First-principles data

Calculations on In₂CaO₄ (space group #63) with r²SCAN yield a ΔE(VB1–VB2) of 0.08 eV.

With r2SCAN+rVV10, we obtain for Tl3Nd2ErSe6 (space group C2/m) a ΔE(VB1–VB2) of 1.02 eV.

With r2SCAN+rVV10, we obtain for ScMgNaBr₆ (space group #163) a ΔE(VB1–VB2) of 0.01 eV.

With r²SCAN, we obtain for chalcopyrite CdSiP₂ a ΔE(VB1–VB2) of 0.21 eV.

Calculations on Cs₃As₅O₉ (space group #157) with r²SCAN yield a ΔE(VB1–VB2) of 0.00 eV.

Calculations on Ca₃Rb₄Br₁₀ (space group #139) with r2SCAN+rVV10 yield a ΔE(VB1–VB2) of 0.00 eV.

With r2SCAN+rVV10, we obtain for Rb2Pd3Se4 (space group Fmmm) a ΔE(VB1–VB2) of 0.26 eV.

Calculations on C₁₇H₁₅BrN₂O₃ (space group #2) with r2SCAN+rVV10 yield a ΔE(VB1–VB2) of 0.01 eV.

Calculations on C₁₄H₁₃BrO₄ (space group #2) with r2SCAN+rVV10 yield a ΔE(VB1–VB2) of 0.00 eV.

Calculations on SnCa₃Se₄ (space group #123) with r2SCAN+rVV10 yield a ΔE(VB1–VB2) of 2.35 eV.

With r²SCAN, we obtain for ordered Rb₀.₅K₀.₅H (space group #166) a ΔE(VB1–VB2) of 0.36 eV.

With r2SCAN+rVV10, we obtain for Tl4ThSe4 (space group C2/m) a ΔE(VB1–VB2) of 0.11 eV.

Calculations on Pb₆Te₄O₁₂Br₄ (space group #12) with r²SCAN yield a ΔE(VB1–VB2) of 0.00 eV.

With r2SCAN+rVV10, we obtain for Cu₃Y₇Te₁₂ (space group #1) a ΔE(VB1–VB2) of 0.00 eV.

Calculations on CsLiSO₃·2H₂O (space group #8) with r²SCAN yield a ΔE(VB1–VB2) of 0.87 eV.

Calculations on PbKB₅O₉ (space group #14) with r²SCAN yield a ΔE(VB1–VB2) of 0.00 eV.

With r²SCAN, we obtain for FeSi-type OsSi (space group P213) a ΔE(VB1–VB2) of 0.16 eV.

Calculations on ScCuSrTe₃ (space group #11) with r2SCAN+rVV10 yield a ΔE(VB1–VB2) of 0.18 eV.

With r2SCAN+rVV10, we obtain for C13H21NO2S2 (space group P21) a ΔE(VB1–VB2) of 0.00 eV.

Calculations on Ru₃Nb₂Ge₂ (space group #160) with r²SCAN yield a ΔE(VB1–VB2) of 0.00 eV.

Calculations on WCa₃O₆ (space group #148) with r²SCAN yield a ΔE(VB1–VB2) of 0.01 eV.

With r²SCAN, we obtain for Sc₂K₂P₂O (space group #139) a ΔE(VB1–VB2) of 0.34 eV.

Calculations on SnPbHg₂Cs₄ (space group #38) with r²SCAN yield a ΔE(VB1–VB2) of 0.54 eV.

With r2SCAN+U, we obtain for MgCo2O4 (space group Fd-3m) a ΔE(VB1–VB2) of 0.00 eV.